First-principles data

1. amorphous HfO2 with 6.7 OH per nm², surface Hf atom (bonded to 6 O, and to F of the adsorbate; 3.1 Å below the adsorbate-free surface's top heavy atom) beside intact adsorbed XeF2, coverage 0.84 per nm²: PBEsol ΔSCF on r2SCAN+rVV10 geometries (remark: its lab check passed, but had no case like this; one small patch, and a learned potential made the glass; at best metastable, as a reacted form is lower; less sure for a transition metal in a compound) Hf 4f7/2 binding energy shift relative to the substrate peak 0.40 eV